Simulation summary

1. La on Si's site near the interface of nitrided SiO2 on the polar faces of 4H-SiC, 2.9 Å into 4H-SiC from interface 1, Si face (0001) of 4H-SiC against nitrided SiO2: r2SCAN (remark: one site in one model; shallow levels aren't counted) trap charge state in equilibrium with EF at Ev of 4H-SiC 1 e, stable charge state at the CBM of 4H-SiC -1 e
2. Si vacancy near the interface of an Al2O3 layer on 4H-SiC(0001), Al2O3 on carbon-face (000-1) 4H-SiC, site in the SiC 4.0 Å away from interface 2, with 4 nearest-neighbour C: HISS (remark: one site in one model; shallow levels aren't counted; the defect moves or rebonds away from this site; includes a wider rearrangement of the stack; involves a charge that breaks a bond of the interface's own) trap charge state in equilibrium with EF at Ev of 4H-SiC 2 e, stable charge state at the CBM of 4H-SiC -3 e